First-principles data

Ir(Me-amd)(CO)2 adsorbed on Ir(111), Me-amd: N,N'-dimethylacetamidinate
functional: rev-vdW-DF2
adsorption-induced change in zero-point energy: -0.02 eV
net atoms-in-molecules (AIM) charge of the adsorbate: 0.00 e
work-function difference between the surface with and without the adsorbate, one adsorbate per 1.61 nm²: -1.04 eV
highest unscaled harmonic adsorbate frequency ω<sub>max</sub>: 3063 cm-1

BCl<sub>3</sub>/Mo(321) adsorption system
functional: rev-vdW-DF2
remark: some starts fell apart, so it may be short-lived
adsorption-induced change in zero-point energy: -0.01 eV
net atoms-in-molecules (AIM) charge of the adsorbate: -0.88 e
work-function difference between the surface with and without the adsorbate, one adsorbate per 1.11 nm²: -0.01 eV
highest unscaled harmonic adsorbate frequency ω<sub>max</sub>: 605 cm-1

Ru(acac)2(CO)2 adsorbed on Ru/Si-terminated CsCl-type RuSi(110), acac: acetylacetonate
functional: rev-vdW-DF2
adsorption-induced change in zero-point energy: 0 eV
net atoms-in-molecules (AIM) charge of the adsorbate: -0.40 e
work-function difference between the surface with and without the adsorbate, one adsorbate per 1.7 nm²: -0.91 eV
highest unscaled harmonic adsorbate frequency ω<sub>max</sub>: 3110 cm-1

HBr adsorbate on the silicon-terminated (112) face of tetragonal-phase MoSi<sub>2</sub>
functional: rev-vdW-DF2
adsorption-induced change in zero-point energy: 0.02 eV
net atoms-in-molecules (AIM) charge of the adsorbate: -0.09 e
work-function difference between the surface with and without the adsorbate, one adsorbate per 1.24 nm²: 0.25 eV
highest unscaled harmonic adsorbate frequency ω<sub>max</sub>: 2099 cm-1

Al(CH<sub>2</sub>CHCH<sub>2</sub>)(CH<sub>3</sub>)<sub>2</sub>* on Al/Ni-terminated NiAl(110)
functional: rev-vdW-DF2
adsorption-induced change in zero-point energy: -0.01 eV
net atoms-in-molecules (AIM) charge of the adsorbate: -0.38 e
work-function difference between the surface with and without the adsorbate, one adsorbate per 0.94 nm²: -0.41 eV
highest unscaled harmonic adsorbate frequency ω<sub>max</sub>: 3062 cm-1

Al(EtCp)I2 adsorbed on Al/Co-terminated CoAl(110)
functional: rev-vdW-DF2
remark: a bond is so stretched that an adsorbate may be little more than its pieces; some starts fell apart, so it may be short-lived
adsorption-induced change in zero-point energy: -0.08 eV
net atoms-in-molecules (AIM) charge of the adsorbate: -0.73 e
work-function difference between the surface with and without the adsorbate, one adsorbate per 1.6 nm²: -0.39 eV
highest unscaled harmonic adsorbate frequency ω<sub>max</sub>: 3048 cm-1

atomic Cl adsorbed on Ru(0001)
functional: rev-vdW-DF2
adsorption-induced change in zero-point energy: 0.03 eV
net atoms-in-molecules (AIM) charge of the adsorbate: -0.44 e
work-function difference between the surface with and without the adsorbate, one adsorbate per 1.02 nm²: -0.08 eV
highest unscaled harmonic adsorbate frequency ω<sub>max</sub>: 249 cm-1

Cu(dmap)2 adsorbed on Cu(111), dmap: 1-dimethylamino-2-propoxide
functional: rev-vdW-DF2
adsorption-induced change in zero-point energy: -0.04 eV
net atoms-in-molecules (AIM) charge of the adsorbate: -0.37 e
work-function difference between the surface with and without the adsorbate, one adsorbate per 1.41 nm²: -1.31 eV
highest unscaled harmonic adsorbate frequency ω<sub>max</sub>: 3042 cm-1

CH<sub>2</sub>CHCHCO/Rh(111) adsorption system
functional: rev-vdW-DF2
adsorption-induced change in zero-point energy: 0.04 eV
net atoms-in-molecules (AIM) charge of the adsorbate: -0.46 e
work-function difference between the surface with and without the adsorbate, one adsorbate per 1.01 nm²: -0.49 eV
highest unscaled harmonic adsorbate frequency ω<sub>max</sub>: 3084 cm-1

Al(C2H5)2(EtCp) adsorbed on Al-terminated RuAl(100)
functional: rev-vdW-DF2
adsorption-induced change in zero-point energy: -0.07 eV
net atoms-in-molecules (AIM) charge of the adsorbate: -1.69 e
work-function difference between the surface with and without the adsorbate, one adsorbate per 1.61 nm²: 0.07 eV
highest unscaled harmonic adsorbate frequency ω<sub>max</sub>: 3072 cm-1

cod adsorbed on Al/Ir-terminated IrAl(110), cod: 1,5-cyclooctadiene
functional: rev-vdW-DF2
adsorption-induced change in zero-point energy: 0.03 eV
net atoms-in-molecules (AIM) charge of the adsorbate: -0.40 e
work-function difference between the surface with and without the adsorbate, one adsorbate per 1.02 nm²: -1.22 eV
highest unscaled harmonic adsorbate frequency ω<sub>max</sub>: 2966 cm-1

HF adspecies on the Al termination of CuAl<sub>2</sub>(001) (theta phase)
functional: rev-vdW-DF2
remark: some starts fell apart, so it may be short-lived
adsorption-induced change in zero-point energy: 0.01 eV
net atoms-in-molecules (AIM) charge of the adsorbate: -0.24 e
work-function difference between the surface with and without the adsorbate, one adsorbate per 1.46 nm²: 0.04 eV
highest unscaled harmonic adsorbate frequency ω<sub>max</sub>: 2706 cm-1

CH<sub>3</sub>CHCH<sub>2</sub> adsorbed on the Si-terminated CoSi<sub>2</sub>(111) surface
functional: rev-vdW-DF2
adsorption-induced change in zero-point energy: 0.03 eV
net atoms-in-molecules (AIM) charge of the adsorbate: -0.55 e
work-function difference between the surface with and without the adsorbate, one adsorbate per 1.12 nm²: -0.70 eV
highest unscaled harmonic adsorbate frequency ω<sub>max</sub>: 3011 cm-1

Ni(tmeda)Cl2 adsorbed on Ni-terminated δ-Ni2Si(100) (axes b < a < c), tmeda: tetramethylethylenediamine
functional: rev-vdW-DF2
adsorption-induced change in zero-point energy: 0.01 eV
net atoms-in-molecules (AIM) charge of the adsorbate: 0.00 e
work-function difference between the surface with and without the adsorbate, one adsorbate per 1.57 nm²: -1.60 eV
highest unscaled harmonic adsorbate frequency ω<sub>max</sub>: 3068 cm-1

SiH<sub>3</sub>OH adsorbate on the silicon-terminated (112) face of tetragonal-phase WSi<sub>2</sub>
functional: rev-vdW-DF2
adsorption-induced change in zero-point energy: 0.04 eV
net atoms-in-molecules (AIM) charge of the adsorbate: -0.08 e
work-function difference between the surface with and without the adsorbate, one adsorbate per 1.24 nm²: -0.80 eV
highest unscaled harmonic adsorbate frequency ω<sub>max</sub>: 3522 cm-1

adsorbed Al(C<sub>2</sub>H<sub>5</sub>)I<sub>2</sub> on the Al-terminated γ-TiAl(110) surface
functional: rev-vdW-DF2
remark: some starts fell apart, so it may be short-lived
adsorption-induced change in zero-point energy: -0.01 eV
net atoms-in-molecules (AIM) charge of the adsorbate: -0.98 e
work-function difference between the surface with and without the adsorbate, one adsorbate per 1.37 nm²: 0.41 eV
highest unscaled harmonic adsorbate frequency ω<sub>max</sub>: 2999 cm-1

adsorbed CH<sub>3</sub>C(O)CHCCH<sub>2</sub> on the Si-terminated (011) facet of PtSi (axes chosen so that b < a < c)
functional: rev-vdW-DF2
adsorption-induced change in zero-point energy: 0.1 eV
net atoms-in-molecules (AIM) charge of the adsorbate: -1.69 e
work-function difference between the surface with and without the adsorbate, one adsorbate per 1.58 nm²: -0.71 eV
highest unscaled harmonic adsorbate frequency ω<sub>max</sub>: 3079 cm-1

HCN adsorbed on Hf/N-terminated HfN(100)
functional: rev-vdW-DF2
remark: the program warned about an electronic state
adsorption-induced change in zero-point energy: 0.05 eV
net atoms-in-molecules (AIM) charge of the adsorbate: -1.08 e
work-function difference between the surface with and without the adsorbate, one adsorbate per 1.03 nm²: 0.27 eV
highest unscaled harmonic adsorbate frequency ω<sub>max</sub>: 2874 cm-1

AlH2I adsorbed on Al/Rh-terminated RhAl(110)
functional: rev-vdW-DF2
remark: a bond is so stretched that an adsorbate may be little more than its pieces; some starts fell apart, so it may be short-lived
adsorption-induced change in zero-point energy: 0 eV
net atoms-in-molecules (AIM) charge of the adsorbate: 0.67 e
work-function difference between the surface with and without the adsorbate, one adsorbate per 1.01 nm²: -0.03 eV
highest unscaled harmonic adsorbate frequency ω<sub>max</sub>: 1757 cm-1

Si(CH<sub>3</sub>)<sub>3</sub>(N(CH<sub>3</sub>)<sub>2</sub>) surface species on W(110)
functional: rev-vdW-DF2
adsorption-induced change in zero-point energy: 0 eV
net atoms-in-molecules (AIM) charge of the adsorbate: -0.07 e
work-function difference between the surface with and without the adsorbate, one adsorbate per 1.14 nm²: -1.35 eV
highest unscaled harmonic adsorbate frequency ω<sub>max</sub>: 3027 cm-1

SiH3Br adsorbed on Si-terminated NbSi2(10-12)
functional: rev-vdW-DF2
adsorption-induced change in zero-point energy: -0.02 eV
net atoms-in-molecules (AIM) charge of the adsorbate: -0.58 e
work-function difference between the surface with and without the adsorbate, one adsorbate per 1.53 nm²: 0.07 eV
highest unscaled harmonic adsorbate frequency ω<sub>max</sub>: 2118 cm-1

SiH<sub>4</sub>/Co(0001) adsorption system
functional: rev-vdW-DF2
remark: some starts fell apart, so it may be short-lived
adsorption-induced change in zero-point energy: -0.09 eV
net atoms-in-molecules (AIM) charge of the adsorbate: -0.03 e
work-function difference between the surface with and without the adsorbate, one adsorbate per 0.85 nm²: -0.44 eV
highest unscaled harmonic adsorbate frequency ω<sub>max</sub>: 2166 cm-1

Al(C<sub>2</sub>H<sub>5</sub>)<sub>2</sub>F adsorbed on the Al-terminated Al<sub>3</sub>Ta(110) surface
functional: rev-vdW-DF2
adsorption-induced change in zero-point energy: 0 eV
net atoms-in-molecules (AIM) charge of the adsorbate: -0.94 e
work-function difference between the surface with and without the adsorbate, one adsorbate per 1.4 nm²: -0.17 eV
highest unscaled harmonic adsorbate frequency ω<sub>max</sub>: 2995 cm-1

Al(N(CH<sub>3</sub>)<sub>2</sub>)Br<sub>2</sub>* on Al/Sc-terminated Al<sub>3</sub>Sc(111)
functional: rev-vdW-DF2
adsorption-induced change in zero-point energy: 0.02 eV
net atoms-in-molecules (AIM) charge of the adsorbate: -0.97 e
work-function difference between the surface with and without the adsorbate, one adsorbate per 1.16 nm²: 0.05 eV
highest unscaled harmonic adsorbate frequency ω<sub>max</sub>: 3018 cm-1